Rh3Si2 (P-3m1), substitutional platinum on the rhodium site (12-fold site), 1 in 18 | r2SCAN+rVV10 | electronic DOS in a window of about ±0.4 eV centered on the Fermi energy: 0.211 states/eV per atom
ScNi6C2TeS (Pm) | r2SCAN | electronic DOS in a window of about ±0.4 eV centered on the Fermi energy: 0.508 states/eV per atom
half-Heusler YAuPb, neutral gold vacancy defect, 24-atom cell | r2SCAN | electronic DOS in a window of about ±0.4 eV centered on the Fermi energy: 0.183 states/eV per atom
In2GaTe3 (P-3m1), neutral hydrogen interstitial defect, 24-atom cell | PBE | electronic DOS in a window of about ±0.4 eV centered on the Fermi energy: 0.413 states/eV per atom